compound	space group	case	method	remark	result
TaSnTeS2Se	Cm	-	DFT-LDA	-	N(E) within ~0.4 eV of E_F 0.371 states/eV per atom
BaMgNH	P63mc	-	DFT (r2SCAN)	-	mass per unit volume 4.170 g/cm^3; nearest-neighbor distance averaged over all atoms 2.168 angstrom; a-axis length 3.664 angstrom; c-axis length 12.10 angstrom; average Mg-site bond length (5 nearest neighbors) 2.390 angstrom
Mo3Pd2	I4/mmm	-	PET-OMAD-S (machine-learned potential)	-	average volume per atom 14.8 Å³/atom
TiZr3S6Se2	R-3m	-	vdW-DF2	doubtful: the gap is so narrow that the bands may be crossed or inverted	theoretical energy band gap 0.08 eV
Li2N2C2SO	Pm	-	rev-vdW-DF2	-	average volume per atom 15.0 Å³/atom
FeCo3	P-6m2	-	WC	-	net magnetization 1.70 μB per atom
TiNb3Co7Cu	R3m	under uniaxial strain of -4.5% in the [11-20] direction	DFT (r2SCAN)	-	average volume per atom 12.2 Å³/atom
V2CrCo9	P4/mmm	-	DFT (PBEsol)	-	lowest q = 0 optical phonon frequency ν_opt (minus sign if imaginary) 134.5 1/cm
Pb3Sn3S2Se4	P-3m1	-	DFT (PBEsol)	-	elastic constant C44 50.66 GPa; ν_VRH 0.265; longitudinal sound velocity v_l (polycrystalline) 3.731 km s⁻¹; v_t (polycrystal) 2.109 km s⁻¹; Debye temperature from elastic constants 234.8 K
W2MoVTe8	P3m1	-	MS0	-	net magnetization 0.08 μB per atom
CuCrTe2	R-3m	-	DFT (r2SCAN)	-	K_0 50 GPa
NiCu6	C2/m	+1.5% uniaxial strain along [010]	SevenNet-l3i5 (machine-learned potential)	-	strain energy 0.892 meV per atom; tension-positive uniaxial stress 1.594 GPa
BaPdO3	P63/mmc	-	DFT (r2SCAN)	-	effective mass of electrons 1.06 m_e
Cu4AgSn	C2	-	DFT (r2SCAN)	-	average Ag-site bond length (12 nearest neighbors) 2.724 angstrom
UPt2In	I4/mmm	(001) biaxial strain, ε = +1%	DFT (PBEsol)	-	average volume per atom 19.3 Å³/atom
Ni2PdIn4	R-3m	-	DFT (r2SCAN)	-	average volume per atom 19.2 Å³/atom